| compound | symmetry | method | normalized volume derivative of the magnetic moment, (V/M)(dM/dV) | inverse volume compressibility [GPa] |
|---|---|---|---|---|
| TiCo2Zn | Fm-3m | r2SCAN meta-GGA | 3.48 | 144 |